Compound & Symmetry & Method & Result \\
\hline
tetragonal CoIrAl2 & P4/mmm, #123 & r2SCAN & magnitude of the Ir quadrupole coupling constant 37.7 MHz; frequency of the uppermost Ir NQR line 18.8 MHz \\
monoclinic NiAuBi3 & C2/m, #12 & r2SCAN & magnitude of the Au quadrupole coupling constant 157 MHz; frequency of the uppermost Au NQR line 80.6 MHz \\
tetragonal BaHfIr & P4/nmm, #129 & r2SCAN & magnitude of the Hf quadrupole coupling constant 1252 MHz; frequency of the uppermost Hf NQR line 268 MHz; Vzz(Ir) 2.43 ×10²¹ V/m²; quadrupole asymmetry parameter for iridium 0.00; magnitude of the Ir quadrupole coupling constant 47.9 MHz; frequency of the uppermost Ir NQR line 24.0 MHz \\
tetragonal Nb2Ir2GaSb & I-42d, #122 & r2SCAN & magnitude of the Ir quadrupole coupling constant 209 MHz; frequency of the uppermost Ir NQR line 118 MHz \\
tetragonal Pt6InSb & P4/mmm, #123 & r2SCAN & magnitude of the Sb quadrupole coupling constant 1.03 MHz; frequency of the uppermost Sb NQR line 0.309 MHz \\
tetragonal CsAuC2 & P4/mmm, #123 & r2SCAN & magnitude of the Au quadrupole coupling constant 1354 MHz; frequency of the uppermost Au NQR line 677 MHz; Vzz(C) -4.44 ×10²¹ V/m² \\
Ca2Rh3IrP4 & P-4m2 & r2SCAN & magnitude of the Ir quadrupole coupling constant 91.3 MHz; frequency of the uppermost Ir NQR line 45.6 MHz \\
hexagonal SrAuSn & P-6m2, #187 & r2SCAN & magnitude of the Au quadrupole coupling constant 605 MHz; frequency of the uppermost Au NQR line 302 MHz \\
orthorhombic CaAuZn5 & Pnma, #62 & r2SCAN & magnitude of the Au quadrupole coupling constant 136 MHz; frequency of the uppermost Au NQR line 68.8 MHz \\
hexagonal Mg2IrGa3 & P6_3/mmc, #194 & r2SCAN & magnitude of the Ir quadrupole coupling constant 225 MHz; frequency of the uppermost Ir NQR line 113 MHz \\
Sc2Mg3Ag2Au & P-4m2 & r2SCAN & magnitude of the Au quadrupole coupling constant 40.4 MHz; frequency of the uppermost Au NQR line 20.2 MHz \\
hexagonal La6CuIn2 & P-62m, #189 & r2SCAN & magnitude of the In quadrupole coupling constant 286 MHz; frequency of the uppermost In NQR line 47.7 MHz \\
rhombohedral Y4RuIr2 & R-3m, #166 & r2SCAN & magnitude of the Ir quadrupole coupling constant 44.0 MHz; frequency of the uppermost Ir NQR line 22.0 MHz \\
rhombohedral SrAu6Si & R-3m, #166 & r2SCAN & magnitude of the Au quadrupole coupling constant 208 MHz; frequency of the uppermost Au NQR line 105 MHz \\
tetragonal Ba2IrInN & P4/mmm, #123 & r2SCAN+rVV10 & magnitude of the Ir quadrupole coupling constant 1157 MHz; frequency of the uppermost Ir NQR line 579 MHz; Vzz(In) 1.30 ×10²¹ V/m²; quadrupole asymmetry parameter for indium 0.65 \\
NiAuSn4 & P21/c & r2SCAN & magnitude of the Au quadrupole coupling constant 299 MHz; frequency of the uppermost Au NQR line 153 MHz \\
tetragonal La6CuAl & I4/mmm, #139 & r2SCAN & magnitude of the Al quadrupole coupling constant 0.219 MHz; frequency of the uppermost Al NQR line 0.066 MHz \\
monoclinic La4RuSb & P2_1/m, #11 & r2SCAN & magnitude of the Sb quadrupole coupling constant 65.3 MHz; frequency of the uppermost Sb NQR line 19.3 MHz \\
tetragonal HfIr4Zn2Sn & P4/mmm, #123 & r2SCAN & magnitude of the Ir quadrupole coupling constant 304 MHz; frequency of the uppermost Ir NQR line 152 MHz \\
monoclinic Na2Hg2OsO6 & C2/m, #12 & r2SCAN & magnitude of the Hg quadrupole coupling constant 674 MHz; frequency of the uppermost Hg NQR line 337 MHz; Vzz(Os) -26.0 ×10²¹ V/m²; quadrupole asymmetry parameter for osmium 0.20; magnitude of the Os quadrupole coupling constant 541 MHz; frequency of the uppermost Os NQR line 272 MHz \\
monoclinic La6Ru2Ir & C2/m, #12 & r2SCAN & magnitude of the Ir quadrupole coupling constant 572 MHz; frequency of the uppermost Ir NQR line 320 MHz \\
rhombohedral Ca2NpIr3 & R-3m, #166 & r2SCAN & magnitude of the Ir quadrupole coupling constant 1030 MHz; frequency of the uppermost Ir NQR line 515 MHz \\
Ba2Pd6AuGe & C2/m & r2SCAN & magnitude of the Au quadrupole coupling constant 495 MHz; frequency of the uppermost Au NQR line 250 MHz \\
rhombohedral Na4CoIr3S8 & R-3m, #166 & r2SCAN & magnitude of the Ir quadrupole coupling constant 210 MHz; frequency of the uppermost Ir NQR line 111 MHz \\